[DFT-r2SCAN] a-InGaZnO4 model prepared by cooling at 270 K/ps, Ga atom (bonded to 4 O and 1 H; to 4 O without the defect; 1.57 Å from the defect) at an O vacancy holding one H (charge -1; as H on metal; the missing O was bonded to 2 In and 1 Ga; nearest metals Ga at 1.6 Å, In at 2.1 Å, In at 2.7 Å, Ga at 3.5 Å and Ga at 3.6 Å) (remark: such values missed their lab check; a learned potential made the glass; it may ionize in a larger cell; metals trap two of the electrons, and in HSE06 such forms are almost never as stable as charge +1): C_Q(⁷¹Ga) = 26.1 MHz, quadrupolar asymmetry parameter η_Q = 0.68